Task: estimate the r2SCAN+D3(BJ)-ATM result for MgLa2SiO6 [I4/m, No. 87] ((001) in-plane biaxial strain of -2.4%).
Answer: calculated direct band gap 3.920 eV